{"compound": "wurtzite ZnO", "space_group": "P6₃mc, #186", "system": "substitutional Pd impurity at the Zn site (Pd(Zn)), charge 0, spin 1, about Cs symmetry, nucleus: Zn with 4 O at 1.96 to 1.98 Å, 3.16 Å from the atom with the most spin, mean of 2 alike", "method": "HSE06", "quadrupole coupling eQVzz/h of ⁶⁷Zn [MHz]": -4.37, "field-gradient asymmetry η": 0.33, "net spin on the atom (in its Voronoi cell) [electrons]": 0.006, "net s spin on the atom (in its PAW sphere) [electrons]": -0.001, "net d spin on the atom (in its PAW sphere) [electrons]": 0.005}